Relaxed structures from a DFT study of InMe3 adsorbed on bare Ni(100)

They can include metastable forms and reference structures, such as a clean host or a free molecule. Learned potentials proposed many of the starting structures, and made any amorphous part.

A slab (C3H9InNi64, net moment 47.8 μB), relaxed in r2SCAN+rVV10 with the first 32 atoms held:
77
Lattice="9.8011 0 0 0 9.8011 0 0 0 26" pbc="T T F"
Ni 1.225 1.225 5
Ni 3.675 1.225 5
Ni 6.126 1.225 5
Ni 8.576 1.225 5
Ni 1.225 3.675 5
Ni 3.675 3.675 5
Ni 6.126 3.675 5
Ni 8.576 3.675 5
Ni 1.225 6.126 5
Ni 3.675 6.126 5
Ni 6.126 6.126 5
Ni 8.576 6.126 5
Ni 1.225 8.576 5
Ni 3.675 8.576 5
Ni 6.126 8.576 5
Ni 8.576 8.576 5
Ni 0 0 6.733
Ni 2.45 0 6.733
Ni 4.901 0 6.733
Ni 7.351 0 6.733
Ni 0 2.45 6.733
Ni 2.45 2.45 6.733
Ni 4.901 2.45 6.733
Ni 7.351 2.45 6.733
Ni 0 4.901 6.733
Ni 2.45 4.901 6.733
Ni 4.901 4.901 6.733
Ni 7.351 4.901 6.733
Ni 0 7.351 6.733
Ni 2.45 7.351 6.733
Ni 4.901 7.351 6.733
Ni 7.351 7.351 6.733
Ni 1.231 1.212 8.466
Ni 3.681 1.228 8.498
Ni 6.11 1.25 8.507
Ni 8.568 1.223 8.478
Ni 1.223 3.675 8.489
Ni 3.69 3.675 8.517
Ni 6.136 3.697 8.528
Ni 8.579 3.688 8.511
Ni 1.214 6.112 8.507
Ni 3.686 6.105 8.503
Ni 6.129 6.102 8.509
Ni 8.576 6.121 8.505
Ni 1.225 8.567 8.478
Ni 3.665 8.58 8.48
Ni 6.122 8.591 8.473
Ni 8.577 8.582 8.474
Ni 0.009 2.402 10.137
Ni 2.415 2.432 10.131
Ni 7.37 2.437 10.142
Ni 4.874 7.371 10.132
Ni 7.347 7.397 10.138
Ni 7.352 0.009 10.159
Ni 2.439 4.903 10.16
Ni 2.444 7.348 10.156
Ni 9.8 7.375 10.153
Ni 2.444 9.792 10.155
Ni 4.901 9.799 10.166
Ni 9.798 9.792 10.159
Ni 4.907 2.438 10.268
Ni 0.032 4.901 10.277
Ni 4.922 4.879 10.345
Ni 7.408 4.946 10.332
C 4.713 3.69 11.95
H 9.696 4.439 11.949
C 8.572 4.68 11.943
H 4.543 2.55 11.952
In 6.014 6.497 12.156
H 8.173 3.77 12.409
H 3.796 4.026 12.45
H 5.551 3.788 12.647
H 8.513 5.503 12.661
C 6.199 6.326 14.294
H 6.514 5.316 14.553
H 6.941 7.04 14.65
H 5.239 6.539 14.762

A slab (C3H9InNi64, net moment 48.1 μB), relaxed in r2SCAN+rVV10 with the first 32 atoms held:
77
Lattice="9.8011 0 0 0 9.8011 0 0 0 26" pbc="T T F"
Ni 1.225 1.225 5
Ni 3.675 1.225 5
Ni 6.126 1.225 5
Ni 8.576 1.225 5
Ni 1.225 3.675 5
Ni 3.675 3.675 5
Ni 6.126 3.675 5
Ni 8.576 3.675 5
Ni 1.225 6.126 5
Ni 3.675 6.126 5
Ni 6.126 6.126 5
Ni 8.576 6.126 5
Ni 1.225 8.576 5
Ni 3.675 8.576 5
Ni 6.126 8.576 5
Ni 8.576 8.576 5
Ni 0 0 6.733
Ni 2.45 0 6.733
Ni 4.901 0 6.733
Ni 7.351 0 6.733
Ni 0 2.45 6.733
Ni 2.45 2.45 6.733
Ni 4.901 2.45 6.733
Ni 7.351 2.45 6.733
Ni 0 4.901 6.733
Ni 2.45 4.901 6.733
Ni 4.901 4.901 6.733
Ni 7.351 4.901 6.733
Ni 0 7.351 6.733
Ni 2.45 7.351 6.733
Ni 4.901 7.351 6.733
Ni 7.351 7.351 6.733
Ni 1.226 1.22 8.491
Ni 3.689 1.235 8.517
Ni 6.115 1.236 8.519
Ni 8.572 1.22 8.49
Ni 1.226 3.681 8.493
Ni 3.686 3.665 8.517
Ni 6.115 3.663 8.519
Ni 8.573 3.679 8.493
Ni 1.222 6.128 8.491
Ni 3.67 6.125 8.49
Ni 6.131 6.125 8.491
Ni 8.579 6.13 8.486
Ni 1.221 8.572 8.489
Ni 3.674 8.579 8.492
Ni 6.13 8.578 8.494
Ni 8.578 8.574 8.488
Ni 2.421 2.447 10.146
Ni 0 2.449 10.163
Ni 7.381 2.448 10.162
Ni 2.45 4.907 10.162
Ni 4.902 4.929 10.151
Ni 7.355 4.907 10.158
Ni 9.796 4.901 10.165
Ni 4.899 7.347 10.167
Ni 0 7.351 10.165
Ni 2.45 7.353 10.162
Ni 7.353 7.35 10.165
Ni 0 9.8 10.164
Ni 2.445 9.796 10.157
Ni 4.902 9.771 10.163
Ni 7.357 9.796 10.161
Ni 4.906 2.439 10.32
H 5.351 3.31 12.012
H 4.016 2.014 12.102
C 4.842 2.531 12.627
H 2.192 5.54 12.794
H 1.393 3.965 12.865
H 5.574 1.822 13.011
C 1.963 4.692 13.45
In 3.815 3.804 14.107
H 1.357 5.05 14.283
H 5.856 4.18 15.876
C 4.798 3.959 16.022
H 4.724 2.999 16.538
H 4.35 4.73 16.647

A slab (C3H9InNi64, net moment 47.9 μB), relaxed in r2SCAN+rVV10 with the first 32 atoms held:
77
Lattice="9.8011 0 0 0 9.8011 0 0 0 26" pbc="T T F"
Ni 1.225 1.225 5
Ni 3.675 1.225 5
Ni 6.126 1.225 5
Ni 8.576 1.225 5
Ni 1.225 3.675 5
Ni 3.675 3.675 5
Ni 6.126 3.675 5
Ni 8.576 3.675 5
Ni 1.225 6.126 5
Ni 3.675 6.126 5
Ni 6.126 6.126 5
Ni 8.576 6.126 5
Ni 1.225 8.576 5
Ni 3.675 8.576 5
Ni 6.126 8.576 5
Ni 8.576 8.576 5
Ni 0 0 6.733
Ni 2.45 0 6.733
Ni 4.901 0 6.733
Ni 7.351 0 6.733
Ni 0 2.45 6.733
Ni 2.45 2.45 6.733
Ni 4.901 2.45 6.733
Ni 7.351 2.45 6.733
Ni 0 4.901 6.733
Ni 2.45 4.901 6.733
Ni 4.901 4.901 6.733
Ni 7.351 4.901 6.733
Ni 0 7.351 6.733
Ni 2.45 7.351 6.733
Ni 4.901 7.351 6.733
Ni 7.351 7.351 6.733
Ni 1.246 1.225 8.484
Ni 3.7 1.202 8.522
Ni 6.132 1.229 8.478
Ni 8.601 1.235 8.463
Ni 1.219 3.665 8.488
Ni 3.69 3.676 8.506
Ni 6.121 3.685 8.511
Ni 8.573 3.695 8.5
Ni 1.2 6.122 8.481
Ni 3.69 6.117 8.5
Ni 6.109 6.124 8.51
Ni 8.531 6.138 8.537
Ni 1.219 8.58 8.479
Ni 3.679 8.568 8.488
Ni 6.127 8.583 8.485
Ni 8.581 8.575 8.485
Ni 7.43 0.066 10.126
Ni 7.369 2.437 10.13
Ni 2.425 4.878 10.14
Ni 2.406 7.354 10.136
Ni 0.03 0.002 10.155
Ni 0.007 2.448 10.157
Ni 2.456 2.441 10.164
Ni 4.903 2.415 10.168
Ni 9.792 4.908 10.171
Ni 7.318 7.398 10.236
Ni 9.778 7.355 10.171
Ni 2.455 9.788 10.165
Ni 4.906 4.895 10.334
Ni 7.348 4.91 10.27
Ni 4.849 7.349 10.26
Ni 4.931 9.786 10.253
C 5.814 8.286 11.723
H 7.228 4.504 11.95
C 6.089 4.677 11.941
H 6.935 8.163 11.874
H 5.707 9.402 11.9
In 3.283 6.077 12.151
H 5.749 3.761 12.437
H 5.984 5.515 12.637
H 5.404 7.863 12.649
C 3.541 6.26 14.284
H 4.446 5.738 14.597
H 3.614 7.313 14.554
H 2.679 5.821 14.785

A slab (C3H9InNi64, net moment 40.7 μB), relaxed in rev-vdW-DF2 with the first 32 atoms held:
77
Lattice="9.8913 0 0 0 9.8913 0 0 0 26.2392" pbc="T T F"
Ni 1.236 1.236 5.046
Ni 3.709 1.236 5.046
Ni 6.182 1.236 5.046
Ni 8.655 1.236 5.046
Ni 1.236 3.709 5.046
Ni 3.709 3.709 5.046
Ni 6.182 3.709 5.046
Ni 8.655 3.709 5.046
Ni 1.236 6.182 5.046
Ni 3.709 6.182 5.046
Ni 6.182 6.182 5.046
Ni 8.655 6.182 5.046
Ni 1.236 8.655 5.046
Ni 3.709 8.655 5.046
Ni 6.182 8.655 5.046
Ni 8.655 8.655 5.046
Ni 0 0 6.795
Ni 2.473 0 6.795
Ni 4.946 0 6.795
Ni 7.419 0 6.795
Ni 0 2.473 6.795
Ni 2.473 2.473 6.795
Ni 4.946 2.473 6.795
Ni 7.419 2.473 6.795
Ni 0 4.946 6.795
Ni 2.473 4.946 6.795
Ni 4.946 4.946 6.795
Ni 7.419 4.946 6.795
Ni 0 7.419 6.795
Ni 2.473 7.419 6.795
Ni 4.946 7.419 6.795
Ni 7.419 7.419 6.795
Ni 1.237 1.236 8.59
Ni 6.182 1.237 8.557
Ni 8.664 1.223 8.571
Ni 3.7 1.251 8.572
Ni 1.25 3.7 8.571
Ni 3.705 3.704 8.576
Ni 6.18 3.714 8.56
Ni 8.653 3.711 8.555
Ni 1.236 6.182 8.557
Ni 3.714 6.18 8.56
Ni 6.182 6.182 8.566
Ni 8.65 6.185 8.561
Ni 1.222 8.664 8.572
Ni 3.711 8.653 8.555
Ni 6.185 8.65 8.56
Ni 8.66 8.659 8.576
Ni 9.87 2.493 10.232
Ni 2.494 9.87 10.233
Ni 4.943 0 10.251
Ni 7.393 0.001 10.251
Ni 4.972 2.472 10.252
Ni 7.422 2.473 10.251
Ni 0 4.942 10.251
Ni 4.947 4.947 10.259
Ni 7.421 4.943 10.259
Ni 2.472 4.972 10.251
Ni 0.001 7.393 10.252
Ni 2.473 7.421 10.251
Ni 4.943 7.421 10.259
Ni 7.418 7.418 10.26
Ni 2.481 2.481 10.357
Ni 9.884 9.883 10.353
H 9.37 0.678 12.243
H 1.781 3 12.235
H 3.08 1.703 12.368
H 0.769 9.269 12.392
C 2.492 2.469 12.915
C 0.009 9.868 12.934
H 3.169 3.202 13.37
H 9.164 9.2 13.399
In 1.154 1.328 14.228
C 0.953 1.536 16.381
H 0.063 2.145 16.59
H 0.817 0.55 16.842
H 1.833 2.029 16.807

A slab (C3H9InNi64, net moment 39.2 μB), relaxed in vdW-DF2 with the first 32 atoms held:
77
Lattice="10.2343 0 0 0 10.2343 0 0 0 27.1492" pbc="T T F"
Ni 1.279 1.279 5.221
Ni 3.837 1.279 5.221
Ni 6.397 1.279 5.221
Ni 8.955 1.279 5.221
Ni 1.279 3.837 5.221
Ni 3.837 3.837 5.221
Ni 6.397 3.837 5.221
Ni 8.955 3.837 5.221
Ni 1.279 6.397 5.221
Ni 3.837 6.397 5.221
Ni 6.397 6.397 5.221
Ni 8.955 6.397 5.221
Ni 1.279 8.955 5.221
Ni 3.837 8.955 5.221
Ni 6.397 8.955 5.221
Ni 8.955 8.955 5.221
Ni 0 0 7.031
Ni 2.558 0 7.031
Ni 5.118 0 7.031
Ni 7.676 0 7.031
Ni 0 2.558 7.031
Ni 2.558 2.558 7.031
Ni 5.118 2.558 7.031
Ni 7.676 2.558 7.031
Ni 0 5.118 7.031
Ni 2.558 5.118 7.031
Ni 5.118 5.118 7.031
Ni 7.676 5.118 7.031
Ni 0 7.676 7.031
Ni 2.558 7.676 7.031
Ni 5.118 7.676 7.031
Ni 7.676 7.676 7.031
Ni 3.837 3.836 8.849
Ni 6.396 3.839 8.848
Ni 1.264 1.297 8.866
Ni 3.838 1.274 8.851
Ni 6.4 1.276 8.854
Ni 8.971 1.299 8.877
Ni 1.268 3.839 8.877
Ni 8.967 3.836 8.881
Ni 1.265 6.38 8.877
Ni 3.834 6.406 8.856
Ni 6.396 6.405 8.853
Ni 8.969 6.385 8.879
Ni 1.28 8.951 8.853
Ni 3.84 8.954 8.86
Ni 6.396 8.956 8.861
Ni 8.955 8.957 8.859
Ni 0.002 0.01 10.603
Ni 5.118 0.002 10.603
Ni 7.676 0.002 10.598
Ni 2.583 2.552 10.584
Ni 5.119 2.56 10.597
Ni 7.653 2.553 10.588
Ni 2.595 5.129 10.588
Ni 5.114 5.116 10.599
Ni 7.633 5.13 10.584
Ni 0.002 7.681 10.606
Ni 2.555 7.679 10.613
Ni 5.117 7.677 10.61
Ni 7.679 7.68 10.605
Ni 2.557 10.223 10.602
Ni 10.233 5.117 10.718
Ni 0.016 2.589 10.786
C 10.224 3.697 12.504
H 10.095 4.801 12.619
In 1.282 0.265 12.98
H 9.359 3.263 13.012
H 0.914 3.46 13.034
H 8.815 0.033 13.751
H 3.267 2.101 13.75
H 3.886 0.452 13.996
C 3.029 1.109 14.133
H 9.654 8.738 14.104
C 9.717 9.824 14.168
H 2.748 1.16 15.185
H 9.861 10.138 15.202

A slab (C3H9InNi64, net moment 38.6 μB), relaxed in rev-vdW-DF2 with the first 32 atoms held:
77
Lattice="9.8913 0 0 0 9.8913 0 0 0 26.2392" pbc="T T F"
Ni 1.236 1.236 5.046
Ni 3.709 1.236 5.046
Ni 6.182 1.236 5.046
Ni 8.655 1.236 5.046
Ni 1.236 3.709 5.046
Ni 3.709 3.709 5.046
Ni 6.182 3.709 5.046
Ni 8.655 3.709 5.046
Ni 1.236 6.182 5.046
Ni 3.709 6.182 5.046
Ni 6.182 6.182 5.046
Ni 8.655 6.182 5.046
Ni 1.236 8.655 5.046
Ni 3.709 8.655 5.046
Ni 6.182 8.655 5.046
Ni 8.655 8.655 5.046
Ni 0 0 6.795
Ni 2.473 0 6.795
Ni 4.946 0 6.795
Ni 7.419 0 6.795
Ni 0 2.473 6.795
Ni 2.473 2.473 6.795
Ni 4.946 2.473 6.795
Ni 7.419 2.473 6.795
Ni 0 4.946 6.795
Ni 2.473 4.946 6.795
Ni 4.946 4.946 6.795
Ni 7.419 4.946 6.795
Ni 0 7.419 6.795
Ni 2.473 7.419 6.795
Ni 4.946 7.419 6.795
Ni 7.419 7.419 6.795
Ni 1.242 1.224 8.543
Ni 8.647 1.232 8.546
Ni 3.698 8.66 8.547
Ni 6.179 8.667 8.542
Ni 8.656 8.66 8.546
Ni 3.719 1.241 8.566
Ni 6.167 1.259 8.569
Ni 1.234 3.715 8.552
Ni 3.727 3.708 8.572
Ni 6.19 3.728 8.597
Ni 8.655 3.725 8.567
Ni 1.226 6.169 8.569
Ni 3.718 6.161 8.566
Ni 6.186 6.153 8.585
Ni 8.655 6.175 8.574
Ni 1.236 8.645 8.556
Ni 0.01 2.43 10.218
Ni 2.439 2.461 10.225
Ni 7.444 2.461 10.229
Ni 2.476 4.944 10.239
Ni 4.91 7.438 10.208
Ni 9.89 7.441 10.244
Ni 7.418 7.467 10.235
Ni 9.888 9.885 10.248
Ni 7.416 0.012 10.252
Ni 4.947 2.463 10.35
Ni 0.032 4.938 10.348
Ni 2.467 7.413 10.251
Ni 2.472 9.884 10.252
Ni 4.945 9.884 10.252
Ni 4.964 4.907 10.432
Ni 7.493 4.984 10.425
C 4.839 3.674 12.036
C 8.704 4.775 12.032
H 4.635 2.537 12.08
H 9.824 4.506 12.07
In 6.059 6.608 12.249
H 8.253 3.889 12.514
H 3.949 4.072 12.553
H 5.725 3.789 12.679
H 8.633 5.644 12.704
C 6.154 6.367 14.403
H 6.703 5.446 14.639
H 5.132 6.301 14.796
H 6.667 7.23 14.843

A slab (C3H9InNi64, net moment 38.6 μB), relaxed in vdW-DF2 with the first 32 atoms held:
77
Lattice="10.2343 0 0 0 10.2343 0 0 0 27.1492" pbc="T T F"
Ni 1.279 1.279 5.221
Ni 3.837 1.279 5.221
Ni 6.397 1.279 5.221
Ni 8.955 1.279 5.221
Ni 1.279 3.837 5.221
Ni 3.837 3.837 5.221
Ni 6.397 3.837 5.221
Ni 8.955 3.837 5.221
Ni 1.279 6.397 5.221
Ni 3.837 6.397 5.221
Ni 6.397 6.397 5.221
Ni 8.955 6.397 5.221
Ni 1.279 8.955 5.221
Ni 3.837 8.955 5.221
Ni 6.397 8.955 5.221
Ni 8.955 8.955 5.221
Ni 0 0 7.031
Ni 2.558 0 7.031
Ni 5.118 0 7.031
Ni 7.676 0 7.031
Ni 0 2.558 7.031
Ni 2.558 2.558 7.031
Ni 5.118 2.558 7.031
Ni 7.676 2.558 7.031
Ni 0 5.118 7.031
Ni 2.558 5.118 7.031
Ni 5.118 5.118 7.031
Ni 7.676 5.118 7.031
Ni 0 7.676 7.031
Ni 2.558 7.676 7.031
Ni 5.118 7.676 7.031
Ni 7.676 7.676 7.031
Ni 1.287 1.264 8.835
Ni 8.946 1.271 8.835
Ni 1.274 3.846 8.849
Ni 1.28 8.945 8.849
Ni 3.827 8.959 8.843
Ni 6.391 8.964 8.836
Ni 8.954 8.958 8.841
Ni 3.851 1.289 8.867
Ni 6.376 1.307 8.866
Ni 3.863 3.84 8.876
Ni 6.408 3.865 8.907
Ni 8.956 3.857 8.867
Ni 1.267 6.381 8.867
Ni 3.855 6.37 8.868
Ni 6.401 6.357 8.898
Ni 8.951 6.388 8.875
Ni 7.673 0.011 10.595
Ni 0.012 2.505 10.555
Ni 2.517 2.546 10.565
Ni 7.707 2.535 10.565
Ni 2.561 5.118 10.58
Ni 0.001 7.705 10.586
Ni 2.549 7.67 10.592
Ni 5.069 7.699 10.565
Ni 7.676 7.728 10.592
Ni 2.559 10.227 10.598
Ni 5.116 10.232 10.596
Ni 10.23 10.226 10.594
Ni 5.12 2.553 10.705
Ni 0.043 5.111 10.701
Ni 5.151 5.068 10.846
Ni 7.782 5.164 10.816
C 5.035 3.83 12.517
C 8.972 4.959 12.508
H 4.841 2.726 12.573
H 10.059 4.703 12.568
In 6.236 7.026 12.707
H 8.475 4.102 12.971
H 4.17 4.27 13.02
H 5.939 3.986 13.106
H 8.857 5.847 13.13
C 6.429 6.706 14.907
H 6.545 5.639 15.091
H 7.303 7.25 15.261
H 5.529 7.078 15.394
